formula	space group	theory	CIELAB lightness	CIELAB a*	CIELAB b*	chroma in the CIE L*a*b* colour space
Ni3Cu	R-3m	r2SCAN	84	1	5	6
Na3Tl2TaSe6	C2/m	r2SCAN+rVV10	59	2	6	6
La4IrGa12	Im-3m	r2SCAN	83	0.00	0.00	1
Ta2WMo2Si3	Ibam	r2SCAN	79	1	1	1